Formula & Space group & System & Functional & Mean density of states in a window of roughly ±0.4 eV centred on E$_{F}$ [states/eV per atom] \\
\hline
AlZn$_{4}$Au$_{3}$Ba$_{2}$ & P$\bar{4}$m2 & neutral $\mathrm{V_{Al}}$ center, 40-atom supercell & r2SCAN & 0.477 \\
GaV$_{3}$N & Cmcm & - & r2SCAN & 0.706 \\